Formula	Space group	System	Theory	Mean strain normal to the load axis [%]
HZO (HfZrO4)	I4_1/a, #88	uniaxial [001] strain of +1.5%	r2SCAN	-0.154
Cu2InAlTe4	I-4, #82	uniaxial [110] strain of -1.2%	PBEsol	0.370
InGa2AlO6	R3, #146	uniaxial [0001] strain of -1%	PBE	0.218
In3Ga3N4As2	P3m1	+1.5% uniaxial strain along [0001]	PBEsol	-0.449
NbRu4MoC6	P-6m2, #187	uniaxial [0001] strain of +1.5%	PBEsol	-0.407
Ni4AgCuSn2	R-3m, #166	uniaxial [0001] strain of +0.75%	PBEsol	-0.202
AlIn2GaAs4	P-42m, #111	uniaxial [001] strain of +0.8%	r2SCAN	-0.264
TiVCl6	P-31m, #162	uniaxial [0001] strain of -1.6%	PBE+D3(BJ)	0.258
LaYAl2O6	R32, #155	uniaxial [0001] strain of -3%	PBE	0.570
HfZr2S3Se3	P3m1	-1.5% uniaxial strain along [11-20]	r²SCAN+D3(BJ)	0.279
MoWAl2N4	P3m1, #156	uniaxial [0001] strain of -0.75%	PBEsol	0.249
PbSnSeTe	P4/mmm, #123	uniaxial [110] strain of +2%	PBEsol	-0.089